Computed values

Crystal & Case & Theory & Remark & Result \\
\hline
(100) face of bare copper & ordered monolayer of the amine C18H39N (R-NH2 → RNH2*, R = octadecyl) & rev-vdW-DF2 & this kind of calculation missed its lab check; at one density or more, not every molecule is bonded to the surface & coverage Γ of lowest E per molecule (tested at 3.94, 4.51 and 5.26) 3.94 molecules/nm² \\
(0001) face of bare ruthenium & ordered monolayer of the thiol C12H10S (R-SH → RS* + ½ H2, R = biphenyl-4-yl) & optB88-vdW on rev-vdW-DF2 geometries & this kind of calculation missed its lab check & coverage Γ of lowest E per molecule (tested at 3.17, 3.97 and 4.54) 3.17 molecules/nm² \\
(111) face of bare gold & ordered monolayer of the carboxylic acid C19H38O2 (R-COOH → RCOO* + ½ H2, R = octadecyl) & r2SCAN+rVV10 on rev-vdW-DF2 geometries & this kind of calculation missed its lab check; without the herringbone reconstruction & coverage Γ of lowest E per molecule (tested at 3.92, 4.58 and 5.49) 5.49 molecules/nm² \\
clean ($\bar{1}$11) surface of monoclinic HfO$_2$ & ordered monolayer of the phosphonic acid C6H7O3P (R-PO(OH)2 → RPO3H* + H*, R = phenyl, H* on a surface anion) & rev-vdW-DF2 & this kind of calculation missed its lab check; at one density or more, a proton has passed between the heads, so the equation gives their average form; at one density or more, protons moved, so the layer isn't quite the equation's product & surface coverage giving the lowest energy per molecule, out of 2.29 and 4.58 2.29 molecules/nm² \\
bare wurtzite ZnO(10-10) & ordered monolayer of the phosphonic acid C4H11O3P (R-PO(OH)2 → RPO3H* + H*, R = butyl, H* on a surface anion) & r2SCAN+rVV10 on rev-vdW-DF2 geometries & this kind of calculation missed its lab check; at one density or more, a proton has passed between the heads, so the equation gives their average form; at one density or more, protons moved, so the layer isn't quite the equation's product & coverage Γ of lowest E per molecule (tested at 2.39, 2.98 and 3.98) 2.39 molecules/nm² \\
bare Ag(111) & ordered monolayer of the thiol C12H10S (R-SH → RS* + ½ H2, R = biphenyl-4-yl) & rev-vdW-DF2 & this kind of calculation missed its lab check; without the metal adatoms that real thiolates bind & coverage Γ of lowest E per molecule (tested at 3.47, 3.97 and 4.63) 3.47 molecules/nm² \\
bare Cu2O(111) & ordered monolayer of the carboxylic acid C9H18O2 (R-COOH → RCOO* + H*, R = octyl, H* on a surface anion) & rev-vdW-DF2 & this kind of calculation missed its lab check; a non-stoichiometric surface may be more stable; at one density or more, not every molecule is bonded to the surface; at one density or more, protons moved, so the layer isn't quite the equation's product; at one density or more, includes a rearrangement of the surface & surface coverage giving the lowest energy per molecule, out of 3.23 and 4.84 3.23 molecules/nm² \\
hydroxylated (0001) surface of α-Al$_2$O$_3$ with a bridging OH coverage of 15.3 per nm² & ordered monolayer of the silanetriol C8H20O3Si (O-H* + R-Si(OH)3 → O-Si(OH)2R* + H2O, R = octyl) & r2SCAN+rVV10 on rev-vdW-DF2 geometries & this kind of calculation missed its lab check; the silanes aren't cross-linked & surface coverage giving the lowest energy per molecule, out of 3.41 and 5.11 3.41 molecules/nm² \\